When CdGeP<sub>2</sub> chalcopyrite (element: Ge) is calculated with r2SCAN, initial state alone, the mean initial-state Ge 3d5/2 core-level binding energy is 29.53 eV and the largest initial-state Ge 3d5/2 core-level shift between any two sites is 0.00 eV.